| compound | space group | case | theory | mean density of states in a window of roughly ±0.2 eV centred on EF [states/eV per atom] | strain energy [meV atom⁻¹] | uniaxial stress (+ tensile, − compressive) [GPa] |
|---|---|---|---|---|---|---|
| Pt2AgAu5 | I4/mmm | -3% uniaxial strain along [110] | r2SCAN | 0.370 | 1.989 | -1.246 |